Within r2SCAN+SOC, the (001) surface plane of Zr₈Au (space group I4/mmm, no. 139) (6.3 Å thick layer) is found to have a calculated band gap of 0.0 eV.